First-principles data

Q: What does TPSS give for zinc-blende ZnSe (110) in F-43m (12.0 Å slab) (remark: doubtful: it includes the strain energy of another functional's geometry)?
A: The surface formation energy is 0.3 J/m2.
Experiment gives it a surface energy of 0.6 J/m² ((110) face, fracture energy, fracture experiments).

Task: estimate the PBE result for ScTaO4 (110) in I41md (9.5 Å slab) (remark: doubtful: it includes the strain energy of another functional's geometry).
Answer: surface formation energy 0.9 J/m2

Task: estimate the PBEsol result for PtSeTe (11-20) in P3m1 (7.8 Å slab).
Answer: surface formation energy 1.0 J/m2

Q: What does r²SCAN+rVV10 give for B1 CsCl (110) (7.3 Å slab) (remark: doubtful: it includes the strain energy of another functional's geometry)?
A: The surface formation energy is 0.3 J/m2.

Task: estimate the SevenNet-l3i5 (machine-learned potential) result for ordered Sn0.5Si0.5O2 (010) in Cmmm (9.7 Å slab).
Answer: surface formation energy 1.2 J/m2

Q: What does r2SCAN give for InBNP (11-20) in P3m1 (10.1 Å slab)?
A: The surface formation energy is 0.7 J/m2.

Q: What does PBEsol give for Ga5PAs2Sb2 (11-20) in R3m (6.2 Å slab)?
A: The surface formation energy is 0.6 J/m2.

Task: estimate the PET-OMAD-S (machine-learned potential) result for the (010) surface of InGaAsSb in Pmm2 (6.6 Å film).
Answer: surface formation energy 0.5 J/m2